Formula, Space group, Case, Functional, Remark, Result
OSc3, P6322, -, optB86b-vdW, doubtful: it includes the strain energy of another functional's geometry, formation energy per atom -1.6 eV atom⁻¹
AgGa2Ta, P4/mmm, -, rSCAN, -, formation energy per atom -0.1 eV atom⁻¹
InAlP2, I-42d, -3% biaxial strain in the (001) plane, GFN1-xTB (tight binding), -, minimum optical phonon frequency ω_min at the Γ point (imaginary modes negative) 65.28 1/cm
NiSn2, Fm-3m, -, DFT (LDA), -, formation energy per atom -0.2 eV atom⁻¹
IKO6Pt, P312, -, DFT-r2SCAN, doubtful: two programs disagree under PBEsol, directionally averaged hole effective mass (harmonic mean) 8.492 mₑ
As2LaMg2, P-3m1, -, DFT (LDA), without LO-TO splitting, maximum zone-center phonon frequency (no LO-TO splitting) 280 1/cm
AgGa2KS4, I-42m, -, DFT-HSE06, -, volume 24 Å³ per atom
Cu2SnTi, P4/mmm, -, DFT-PBEsol, -, volume 15 Å³ per atom